HP3-S$_{2}$Si, (001) in-plane biaxial strain of +1.6% / PBE / ε$_{s}$ 7.4
tetragonal InN$_{2}$Sc [P$\bar{4}$m2, No. 115], under biaxial strain of +1% in the (001) plane, other dimensions fixed / PBEsol / ε$_{s}$ 12.6
zinc-blende AlP [F-43m], +3% uniaxial strain along [001], other dimensions held / PBE / ε$_{s}$ 10.6; vs experimental value: unstrained AlP (zincblende, F-43m): static permittivity 9.8
PbSi5N8 [R-3m] / PBEsol (remark: doubtful) / ε$_{s}$ 16.3